Simulation summary

Compound & Symmetry & Case & Method & Remark & Average H–Al bond length over 2 bonds to the defect H [angstrom] \\
\hline
alpha-Al2O3 & R-3c & vacancy of O next to interstitial H, charge +1, C2 symmetry & PBEsol at r2SCAN's lattice & the H fills the vacancy & 1.907 \\